First-principles data

crystal & symmetry & system & method & result \\
\hline
CuIn3P2Se2 & P-4m2 & - & PBEsol & lowest optical phonon at the zone centre (negative if imaginary) 46.88 cm⁻¹ \\
tetragonal Zn$_{2}$AuCu & P4/mmm & - & PBEsol & lowest optical phonon at the zone centre (negative if imaginary) 93.63 cm⁻¹ \\
orthorhombic NiAl & Pmmn & - & PBEsol & lowest optical phonon at the zone centre (negative if imaginary) 107.1 cm⁻¹ \\
tetragonal MgAg$_{2}$GeSe$_{4}$ & I$\bar{4}$ & - & PBEsol & lowest optical phonon at the zone centre (negative if imaginary) 19.09 cm⁻¹; mean lattice thermal conductivity at 300 K 0.625 W/(m K); lattice thermal conductivity across the c axis at 300 K 0.627 W/(m K); lattice thermal conductivity along the c axis at 300 K 0.621 W/(m K); mean lattice thermal conductivity at 300 K with a single isotope of each element 0.627 W/(m K) \\
tetragonal LaPt$_{2}$Al$_{2}$ & P4/mmm & in the unit cell of LaPt$_{2}$Zn$_{2}$ & r2SCAN & lowest optical phonon at the zone centre (negative if imaginary) 90.57 cm⁻¹; resistivity from phonons at 300 K (in the basal plane) 17.69 μΩ cm; resistivity from phonons at 300 K (along c) 61.59 μΩ cm; electron-phonon coupling constant λ 0.709; electrons' mean free path at 300 K 4.763 nm \\
3R-MoSe$_{2}$ & - & -1% [11$\bar{2}$0] uniaxial strain & rVV10 & lowest optical phonon at the zone centre (negative if imaginary) 157.9 cm⁻¹ \\
tetragonal Hf$_{2}$NbZn & P4/mmm & - & PBEsol & lowest optical phonon at the zone centre (negative if imaginary) 95.45 cm⁻¹; resistivity from phonons at 300 K (in the basal plane) 27.85 μΩ cm; resistivity from phonons at 300 K (along c) 57.69 μΩ cm; electron-phonon coupling constant λ 0.805; electrons' mean free path at 300 K 2.720 nm \\
monoclinic Ta$_{3}$VC$_{2}$ & Pm & - & PET-OMAD-S (machine-learned potential) & lowest optical phonon at the zone centre (negative if imaginary) 129.9 cm⁻¹ \\
rhombohedral In$_{3}$Ga$_{3}$Al$_{2}$As$_{8}$ & R3m & - & PET-OMAD-S (machine-learned potential) & lowest optical phonon at the zone centre (negative if imaginary) 24.40 cm⁻¹; mean lattice thermal conductivity at 300 K 11.12 W/(m K); lattice thermal conductivity across the c axis at 300 K 13.36 W/(m K); lattice thermal conductivity along the c axis at 300 K 6.628 W/(m K); mean lattice thermal conductivity at 300 K with a single isotope of each element 11.17 W/(m K) \\
CrNiIrPt & Pmmm & - & r2SCAN & lowest optical phonon at the zone centre (negative if imaginary) 115.2 cm⁻¹ \\
Al4NAs2P & P3m1 & - & PET-MAD-S 1.6 (machine-learned potential) & lowest optical phonon at the zone centre (negative if imaginary) 64.97 cm⁻¹ \\
orthorhombic In$_{2}$Ga$_{3}$AlP$_{6}$ & Pmm2 & - & GFN1-xTB (tight binding) & lowest optical phonon at the zone centre (negative if imaginary) 51.75 cm⁻¹ \\